* N₂O* → NO* + N* step on an Ru(0001) slab with 3.1 Me-amd per nm² already adsorbed, 1.59 nm² cell, Me-amd: N,N'-dimethylacetamidinate: harmonic transition-state theory on rev-vdW-DF2 (remark: this method missed its lab check on clean surfaces' barriers) log10 of the forward rate constant in s⁻¹ at 200 °C 11.0, log10 of the forward rate constant in s⁻¹ at 300 °C 11.4, log10 of the forward rate constant in s⁻¹ at 400 °C 11.7, log10 of the reactive sticking coefficient at 300 °C, neglecting site blocking by the layer 0.0
* CHC(O)CCO* fragmentation step giving CHC(C)O* + CO* on an Ir(100) slab: harmonic transition-state theory on RPBE//rev-vdW-DF2 log10 of the forward rate constant in s⁻¹ at 200 °C 9.1, log10 of the forward rate constant in s⁻¹ at 300 °C 9.8, log10 of the forward rate constant in s⁻¹ at 400 °C 10.4, log10 of the reverse rate coefficient in s⁻¹ per surface site at 300 °C, for unit coverages of the reacting species 0.7
* reaction Si2H6* → 2 SiH3* on Rh(111) precovered with 1.3 hfac per nm², 1.57 nm² cell, hfac: hexafluoroacetylacetonate: harmonic transition-state theory on rev-vdW-DF2 (remark: this method missed its lab check on clean surfaces' barriers; it may split as it lands; the path may rise further; only an estimate, as no saddle converged; further bonds break past the saddle) log10 of the forward rate constant in s⁻¹ at 200 °C 10.0, log10 of the forward rate constant in s⁻¹ at 300 °C 10.2, log10 of the forward rate constant in s⁻¹ at 400 °C 10.4
* dissociation of adsorbed MoOCl₄ into adsorbed MoOCl₃ and Cl on I-covered, Si-terminated tetragonal MoSi₂(112) (5.6 I nm⁻²), supercell area of 1.24 nm²: harmonic transition-state theory on RPBE//rev-vdW-DF2 (remark: the surface itself rearranges; the layer rearranges into a higher form than its reference, and a lower one may exist; the search may have missed a lower arrangement of the layer; may be too fast, as any rise to the separated fragments isn't counted; the reactant is unbound in this method, so this means little) log10 of the forward rate constant in s⁻¹ at 200 °C 12.0, log10 of the forward rate constant in s⁻¹ at 300 °C 12.2, log10 of the forward rate constant in s⁻¹ at 400 °C 12.3